Computed values

| Formula | Symmetry | Case | Theory | Result | lab value |
|---|---|---|---|---|---|
| LuY | P-6m2 | - | PBEsol | volume per atom 29.5 A^3/atom | - |
| tetragonal BiOCl | P4/nmm | - | PBE0@PBE | calculated direct gap Eg,dir 4.810 eV | smallest direct gap 3.5 eV (298 K, optical absorption) |
| ReS4W | - | sheet | PW91 | work function φ 4.50 eV | - |
| GeO6Si2 | C2 | (001) biaxial strain, ε = -0.75% | PBE0@PBE | calculated bandgap 7.30 eV | - |